Relaxed structures from a DFT study of interstitial Na at the 30° Shockley partial in Si (Fd-3m)

They can include metastable forms and reference structures, such as a clean host or a free molecule. Learned potentials proposed many of the starting structures, and made any amorphous part.

The defect in the dipole's cell (NaSi576, charge +1), relaxed in r2SCAN:
577
Lattice="20.5541 -18.8822 0.9265 19.5229 18.8822 -0.7957 0 0 15.3992" pbc="T T T"
Si 11.994 9.029 -0.321
Si 27.568 9.824 -0.265
Si 16.5 5.888 -0.153
Si 25.381 6.672 -0.18
Si 25.363 9.021 -0.186
Si 14.235 9.808 -0.203
Si 14.264 12.175 -0.179
Si 21.016 2.741 -0.052
Si 16.549 3.532 -0.089
Si 23.223 3.532 -0.077
Si 23.172 5.884 -0.129
Si 18.725 6.667 -0.126
Si 18.708 9.024 -0.139
Si 20.931 9.806 -0.135
Si 20.942 12.163 -0.104
Si 23.161 12.949 -0.131
Si 16.506 12.951 -0.113
Si 23.196 15.305 -0.064
Si 16.566 15.309 -0.036
Si 18.807 16.107 -0.013
Si 12.379 -0.411 0.138
Si 14.55 0.389 0.065
Si 21.115 0.387 0.055
Si 12.422 -2.778 0.265
Si 25.748 -2.75 0.251
Si 28.085 -6.659 0.398
Si 10.289 -6.035 0.435
Si 10.284 -3.727 0.436
Si 30.326 -3.454 0.446
Si 30.328 -5.848 0.494
Si 8.05 -6.726 0.555
Si 5.879 -2.773 0.672
Si 5.954 -0.392 0.85
Si 32.633 -2.737 0.857
Si 3.79 0.41 0.943
Si 39.554 -0.407 1.071
Si 37.364 0.402 1.127
Si 4.067 2.765 1.164
Si 6.335 3.53 1.243
Si 6.378 5.895 1.318
Si 32.943 -0.386 1.396
Si 33.124 3.611 1.44
Si 33.139 5.951 1.484
Si 8.627 6.648 1.516
Si 28.702 6.715 1.606
Si 28.69 9.054 1.629
Si 10.877 9.84 1.575
Si 9.186 -0.625 1.716
Si 10.95 2.694 1.678
Si 30.919 2.869 1.658
Si 13.136 5.88 1.678
Si 26.505 5.897 1.731
Si 15.359 9.029 1.736
Si 24.254 9.8 1.748
Si 24.347 2.746 1.846
Si 13.173 3.517 1.759
Si 26.545 3.544 1.78
Si 19.842 5.881 1.808
Si 15.367 6.667 1.756
Si 22.059 6.665 1.797
Si 22.039 9.017 1.786
Si 17.591 9.808 1.783
Si 24.256 12.149 1.775
Si 17.611 12.167 1.815
Si 19.84 12.953 1.83
Si 28.849 -0.367 1.943
Si 24.473 0.393 1.933
Si 17.678 2.744 1.859
Si 19.895 3.527 1.863
Si 19.891 15.31 1.904
Si 22.116 16.107 1.885
Si 15.595 -0.4 2.038
Si 22.268 -0.401 1.97
Si 11.246 0.368 2.035
Si 17.799 0.392 1.999
Si 17.968 -16.111 2.1
Si 20.195 -15.317 2.081
Si 20.174 -3.536 2.11
Si 15.724 -2.754 2.126
Si 22.391 -2.753 2.114
Si 20.242 -12.96 2.152
Si 15.827 -12.155 2.207
Si 22.473 -12.177 2.168
Si 15.824 -9.806 2.231
Si 22.488 -9.818 2.196
Si 18.04 -9.025 2.193
Si 24.721 -9.039 2.242
Si 18.015 -6.672 2.178
Si 24.708 -6.677 2.219
Si 13.571 -5.906 2.242
Si 20.232 -5.89 2.167
Si 13.526 -3.552 2.191
Si 26.899 -3.527 2.214
Si 11.389 -9.065 2.349
Si 26.941 -5.89 2.298
Si 9.17 -2.884 2.327
Si 29.125 -2.702 2.301
Si 30.936 0.619 2.333
Si 29.201 -9.851 2.4
Si 11.376 -6.727 2.371
Si 31.454 -6.658 2.463
Si 6.944 -5.956 2.499
Si 6.962 -3.618 2.546
Si 33.706 -5.915 2.667
Si 7.257 0.366 2.698
Si 33.764 -3.553 2.769
Si 36.028 -2.775 2.827
Si 2.72 -0.406 2.861
Si 0.53 0.401 2.916
Si 36.328 -0.424 3.061
Si 34.186 0.411 3.226
Si 7.478 2.707 3.151
Si 34.212 2.791 3.325
Si 32.031 6.719 3.427
Si 9.748 3.434 3.535
Si 29.793 3.718 3.543
Si 9.753 5.825 3.475
Si 29.791 6.027 3.542
Si 11.994 9.03 3.53
Si 11.988 6.649 3.575
Si 27.583 9.81 3.582
Si 14.316 2.736 3.725
Si 27.652 2.778 3.707
Si 16.494 5.884 3.697
Si 23.181 5.884 3.718
Si 18.72 6.666 3.724
Si 25.392 6.675 3.665
Si 18.707 9.023 3.71
Si 25.369 9.025 3.661
Si 14.233 9.81 3.651
Si 20.931 9.808 3.714
Si 14.259 12.178 3.681
Si 20.947 12.165 3.743
Si 16.501 12.951 3.744
Si 23.169 12.952 3.716
Si 27.696 0.414 3.83
Si 21.024 2.742 3.796
Si 16.542 3.526 3.763
Si 23.231 3.53 3.769
Si 16.557 15.31 3.828
Si 23.217 15.309 3.781
Si 18.796 16.106 3.845
Si 18.953 -0.396 3.914
Si 25.525 -0.399 3.901
Si 14.436 0.386 3.945
Si 21.156 0.39 3.892
Si 21.279 -16.114 4
Si 23.521 -15.32 4.023
Si 19.054 -2.749 4.024
Si 12.224 -0.429 4.045
Si 16.898 -15.304 4.053
Si 23.578 -12.961 4.096
Si 16.924 -12.949 4.115
Si 19.144 -12.168 4.087
Si 19.148 -9.812 4.114
Si 21.372 -9.031 4.117
Si 21.35 -6.675 4.101
Si 16.903 -5.891 4.104
Si 23.576 -5.897 4.128
Si 16.847 -3.539 4.05
Si 23.522 -3.541 4.06
Si 12.415 -2.775 4.122
Si 25.743 -2.745 4.101
Si 25.82 -12.187 4.16
Si 12.51 -9.831 4.245
Si 25.844 -9.819 4.181
Si 14.715 -9.027 4.165
Si 14.693 -6.678 4.155
Si 28.093 -6.66 4.249
Si 28.085 -9.04 4.297
Si 10.245 -5.915 4.292
Si 30.332 -5.842 4.347
Si 10.225 -3.554 4.299
Si 30.348 -3.453 4.287
Si 8.047 -6.726 4.406
Si 5.92 -2.792 4.514
Si 6.133 -0.43 4.637
Si 32.631 -2.736 4.674
Si 3.926 0.392 4.747
Si 30.944 0.615 4.77
Si 39.511 -0.409 4.968
Si 37.325 0.399 5.042
Si 4.085 2.756 5.004
Si 32.992 -0.41 5.07
Si 6.348 3.52 5.077
Si 6.386 5.888 5.159
Si 33.137 3.625 5.268
Si 33.143 5.96 5.33
Si 30.935 2.878 5.378
Si 8.632 6.646 5.362
Si 10.875 9.841 5.427
Si 10.922 2.68 5.543
Si 13.127 5.869 5.531
Si 28.696 6.725 5.503
Si 28.689 9.061 5.503
Si 13.158 3.501 5.613
Si 26.537 3.552 5.631
Si 26.499 5.904 5.589
Si 15.361 6.659 5.607
Si 22.06 6.665 5.641
Si 15.358 9.022 5.585
Si 22.038 9.017 5.634
Si 17.591 9.803 5.633
Si 24.253 9.799 5.596
Si 24.251 12.147 5.628
Si 28.978 -0.364 5.682
Si 17.682 2.746 5.704
Si 24.341 2.747 5.703
Si 19.897 3.529 5.709
Si 19.844 5.882 5.654
Si 17.615 12.162 5.662
Si 19.844 12.951 5.678
Si 19.9 15.308 5.749
Si 22.127 16.107 5.727
Si 15.628 -0.4 5.842
Si 22.243 -0.402 5.846
Si 17.823 0.393 5.818
Si 24.439 0.394 5.82
Si 20.191 -15.315 5.94
Si 17.964 -16.113 5.963
Si 20.24 -12.958 6.006
Si 22.469 -12.172 6.021
Si 22.488 -9.813 6.046
Si 18.041 -9.023 6.044
Si 18.014 -6.671 6.032
Si 20.231 -5.89 6.02
Si 13.533 -3.555 6.039
Si 20.173 -3.536 5.961
Si 15.729 -2.754 5.967
Si 22.388 -2.754 5.965
Si 11.089 0.348 5.985
Si 15.831 -12.15 6.054
Si 15.825 -9.802 6.081
Si 24.722 -9.034 6.093
Si 24.714 -6.671 6.068
Si 13.576 -5.908 6.084
Si 26.948 -5.88 6.143
Si 26.914 -3.513 6.059
Si 29.151 -2.693 6.13
Si 29.202 -9.853 6.248
Si 11.389 -9.066 6.174
Si 11.38 -6.73 6.172
Si 31.448 -6.658 6.315
Si 9.144 -2.874 6.306
Si 6.938 -5.959 6.354
Si 6.944 -3.622 6.425
Si 33.694 -5.902 6.523
Si 33.738 -3.535 6.613
Si 36 -2.766 6.684
Si 2.785 -0.406 6.662
Si 0.595 0.399 6.733
Si 7.091 0.394 6.652
Si 36.167 -0.403 6.945
Si 9.142 -0.621 6.961
Si 7.449 2.724 7.021
Si 33.963 0.424 7.068
Si 34.166 2.787 7.174
Si 9.746 5.83 7.329
Si 32.031 6.723 7.276
Si 9.733 3.442 7.391
Si 29.845 3.558 7.376
Si 29.83 5.916 7.385
Si 11.985 6.649 7.426
Si 11.994 9.029 7.378
Si 27.567 9.826 7.433
Si 27.657 2.771 7.546
Si 16.5 5.888 7.546
Si 25.379 6.677 7.516
Si 25.362 9.024 7.512
Si 14.234 9.808 7.498
Si 14.262 12.176 7.522
Si 27.832 0.424 7.606
Si 14.33 2.737 7.571
Si 21.013 2.742 7.646
Si 16.549 3.532 7.611
Si 23.22 3.533 7.618
Si 23.17 5.885 7.569
Si 18.725 6.667 7.574
Si 18.709 9.023 7.561
Si 20.932 9.806 7.565
Si 20.943 12.162 7.596
Si 23.162 12.948 7.569
Si 16.504 12.951 7.587
Si 23.197 15.304 7.636
Si 25.623 -0.397 7.718
Si 21.109 0.388 7.748
Si 16.564 15.31 7.664
Si 18.805 16.106 7.687
Si 21.295 -16.114 7.844
Si 12.379 -0.411 7.838
Si 18.907 -0.398 7.774
Si 14.551 0.389 7.764
Si 16.868 -15.314 7.905
Si 23.534 -15.323 7.864
Si 23.584 -12.963 7.94
Si 19.135 -12.172 7.939
Si 16.838 -3.537 7.902
Si 23.527 -3.537 7.907
Si 19.045 -2.75 7.874
Si 25.752 -2.746 7.944
Si 16.913 -12.956 7.966
Si 25.826 -12.193 8.005
Si 19.147 -9.815 7.965
Si 25.846 -9.824 8.028
Si 14.709 -9.03 8.016
Si 21.371 -9.032 7.968
Si 14.682 -6.681 8.008
Si 21.353 -6.675 7.95
Si 16.893 -5.89 7.956
Si 23.58 -5.894 7.976
Si 12.422 -2.778 7.964
Si 12.495 -9.814 8.096
Si 28.084 -9.042 8.145
Si 28.088 -6.661 8.098
Si 10.289 -6.035 8.135
Si 10.285 -3.727 8.136
Si 30.33 -3.446 8.137
Si 30.323 -5.838 8.199
Si 8.049 -6.725 8.254
Si 5.88 -2.774 8.372
Si 32.6 -2.721 8.534
Si 5.956 -0.393 8.551
Si 3.792 0.409 8.645
Si 39.555 -0.409 8.775
Si 37.365 0.399 8.831
Si 4.067 2.764 8.865
Si 6.335 3.53 8.943
Si 32.828 -0.382 8.991
Si 6.378 5.895 9.018
Si 33.118 3.615 9.136
Si 33.136 5.953 9.181
Si 8.627 6.647 9.216
Si 30.907 2.888 9.342
Si 28.698 6.723 9.306
Si 28.688 9.06 9.33
Si 10.876 9.838 9.275
Si 9.187 -0.625 9.416
Si 10.95 2.694 9.378
Si 13.136 5.88 9.377
Si 26.5 5.907 9.428
Si 15.359 9.029 9.436
Si 24.254 9.8 9.448
Si 24.341 2.748 9.542
Si 13.173 3.516 9.459
Si 26.535 3.556 9.468
Si 19.842 5.881 9.507
Si 15.367 6.667 9.456
Si 22.059 6.665 9.497
Si 22.039 9.017 9.486
Si 17.591 9.808 9.483
Si 24.256 12.148 9.475
Si 17.611 12.167 9.513
Si 19.84 12.952 9.53
Si 28.823 -0.384 9.599
Si 24.453 0.394 9.616
Si 17.678 2.744 9.559
Si 19.894 3.527 9.562
Si 19.891 15.309 9.603
Si 22.116 16.107 9.585
Si 15.595 -0.4 9.738
Si 22.254 -0.402 9.664
Si 11.247 0.368 9.735
Si 17.8 0.392 9.699
Si 17.969 -16.114 9.801
Si 20.194 -15.318 9.782
Si 20.173 -3.536 9.808
Si 15.725 -2.753 9.825
Si 22.388 -2.753 9.809
Si 20.242 -12.961 9.852
Si 15.825 -12.154 9.906
Si 22.472 -12.178 9.868
Si 15.823 -9.806 9.93
Si 22.487 -9.819 9.895
Si 18.039 -9.025 9.892
Si 24.719 -9.041 9.941
Si 18.014 -6.673 9.878
Si 24.706 -6.679 9.918
Si 13.571 -5.905 9.942
Si 20.231 -5.89 9.866
Si 13.527 -3.552 9.891
Si 26.896 -3.529 9.909
Si 30.881 0.619 9.907
Si 11.388 -9.063 10.05
Si 26.938 -5.892 9.994
Si 9.171 -2.885 10.028
Si 29.12 -2.707 9.987
Si 29.201 -9.852 10.098
Si 11.376 -6.725 10.071
Si 31.452 -6.662 10.157
Si 6.944 -5.957 10.2
Si 6.963 -3.619 10.247
Si 33.701 -5.908 10.364
Si 33.748 -3.543 10.441
Si 7.259 0.365 10.399
Si 36.015 -2.775 10.522
Si 2.72 -0.407 10.563
Si 0.53 0.4 10.617
Si 36.288 -0.421 10.748
Si 34.124 0.393 10.839
Si 7.479 2.706 10.851
Si 34.201 2.772 11.012
Si 32.029 6.718 11.126
Si 9.749 3.433 11.235
Si 29.787 3.724 11.234
Si 9.754 5.825 11.175
Si 29.787 6.031 11.241
Si 11.995 9.029 11.229
Si 11.989 6.648 11.275
Si 14.233 9.812 11.349
Si 27.583 9.81 11.285
Si 27.634 0.433 11.441
Si 14.317 2.736 11.425
Si 27.64 2.796 11.394
Si 16.494 5.884 11.397
Si 23.181 5.884 11.419
Si 18.721 6.665 11.424
Si 25.391 6.676 11.367
Si 18.708 9.022 11.409
Si 25.369 9.026 11.363
Si 20.931 9.807 11.414
Si 14.258 12.181 11.374
Si 20.948 12.164 11.443
Si 16.499 12.952 11.441
Si 23.17 12.951 11.416
Si 21.023 2.742 11.496
Si 16.542 3.526 11.463
Si 23.23 3.53 11.469
Si 16.554 15.311 11.519
Si 23.218 15.308 11.481
Si 18.792 16.106 11.542
Si 18.953 -0.396 11.615
Si 25.486 -0.403 11.588
Si 14.438 0.386 11.646
Si 21.156 0.39 11.592
Si 21.279 -16.115 11.699
Si 16.887 -15.312 11.748
Si 23.521 -15.321 11.723
Si 16.847 -3.539 11.75
Si 19.054 -2.749 11.723
Si 12.226 -0.429 11.745
Si 16.919 -12.956 11.813
Si 23.577 -12.962 11.795
Si 19.139 -12.171 11.786
Si 19.145 -9.815 11.814
Si 21.369 -9.034 11.817
Si 21.347 -6.678 11.8
Si 16.903 -5.892 11.804
Si 23.572 -5.9 11.826
Si 23.514 -3.544 11.758
Si 12.416 -2.774 11.822
Si 25.732 -2.748 11.79
Si 25.819 -12.188 11.86
Si 12.51 -9.832 11.945
Si 25.843 -9.821 11.88
Si 14.714 -9.028 11.865
Si 14.693 -6.679 11.855
Si 28.09 -6.662 11.945
Si 28.084 -9.042 11.995
Si 10.246 -5.915 11.993
Si 30.33 -5.847 12.041
Si 10.226 -3.554 12
Si 30.345 -3.458 11.972
Si 8.047 -6.726 12.108
Si 5.92 -2.792 12.214
Si 6.134 -0.43 12.337
Si 30.891 0.618 12.342
Si 32.629 -2.737 12.364
Si 3.927 0.392 12.447
Si 32.964 -0.396 12.728
Si 39.496 -0.408 12.662
Si 37.304 0.399 12.726
Si 4.086 2.756 12.703
Si 6.348 3.52 12.777
Si 6.387 5.888 12.859
Si 33.129 3.607 12.958
Si 33.139 5.947 13.027
Si 30.924 2.859 13.063
Si 8.632 6.646 13.061
Si 10.876 9.839 13.126
Si 10.922 2.681 13.243
Si 13.127 5.869 13.231
Si 28.699 6.719 13.207
Si 28.69 9.057 13.206
Si 28.864 -0.366 13.275
Si 13.158 3.501 13.313
Si 26.535 3.551 13.331
Si 26.499 5.903 13.29
Si 15.361 6.66 13.306
Si 22.061 6.664 13.343
Si 15.358 9.023 13.283
Si 22.038 9.017 13.334
Si 17.591 9.804 13.332
Si 24.253 9.798 13.298
Si 24.251 12.146 13.329
Si 17.682 2.745 13.405
Si 24.339 2.748 13.404
Si 19.898 3.528 13.41
Si 19.844 5.882 13.354
Si 17.615 12.163 13.36
Si 19.844 12.951 13.376
Si 19.898 15.309 13.446
Si 22.126 16.108 13.425
Si 15.63 -0.401 13.543
Si 22.243 -0.402 13.55
Si 17.825 0.393 13.52
Si 24.438 0.394 13.525
Si 20.186 -15.317 13.638
Si 17.958 -16.114 13.658
Si 20.237 -12.96 13.705
Si 22.467 -12.174 13.72
Si 22.486 -9.815 13.746
Si 18.038 -9.026 13.743
Si 18.012 -6.673 13.732
Si 20.229 -5.892 13.72
Si 13.533 -3.556 13.739
Si 20.171 -3.537 13.661
Si 15.73 -2.754 13.667
Si 22.387 -2.755 13.666
Si 11.089 0.348 13.685
Si 15.826 -12.156 13.751
Si 15.822 -9.807 13.78
Si 24.72 -9.037 13.793
Si 24.708 -6.675 13.767
Si 13.576 -5.908 13.784
Si 26.943 -5.889 13.84
Si 26.886 -3.523 13.756
Si 29.117 -2.707 13.797
Si 29.202 -9.853 13.947
Si 11.389 -9.068 13.875
Si 11.38 -6.731 13.872
Si 31.451 -6.659 14.007
Si 9.144 -2.874 14.005
Si 6.937 -5.96 14.055
Si 6.944 -3.622 14.125
Si 33.696 -5.903 14.221
Si 33.742 -3.534 14.307
Si 36.003 -2.77 14.381
Si 2.781 -0.405 14.359
Si 0.588 0.4 14.426
Si 7.092 0.394 14.351
Si 36.164 -0.407 14.636
Si 9.142 -0.621 14.66
Si 7.449 2.724 14.721
Si 33.96 0.422 14.767
Si 34.163 2.787 14.872
Na 30.908 -0.493 15.03
Si 9.746 5.83 15.029
Si 32.033 6.715 14.975
Si 9.733 3.442 15.091
Si 29.853 3.534 15.081
Si 29.836 5.901 15.087
Si 11.985 6.649 15.126
Si 27.658 2.767 15.246
Si 27.833 0.419 15.307
Si 14.33 2.736 15.271
Si 25.623 -0.403 15.426
Si 21.293 -16.114 15.542
Si 18.911 -0.398 15.476
Si 16.867 -15.315 15.602
Si 23.533 -15.322 15.563
Si 23.583 -12.963 15.639
Si 19.134 -12.173 15.638
Si 16.839 -3.538 15.602
Si 23.523 -3.539 15.609
Si 19.046 -2.751 15.575
Si 16.911 -12.957 15.665
Si 25.826 -12.193 15.704
Si 19.146 -9.816 15.664
Si 25.846 -9.823 15.728
Si 14.708 -9.033 15.715
Si 21.37 -9.033 15.668
Si 14.682 -6.683 15.708
Si 21.352 -6.676 15.65
Si 16.893 -5.891 15.655
Si 23.579 -5.896 15.677
Si 12.495 -9.82 15.795
Si 28.085 -9.041 15.844
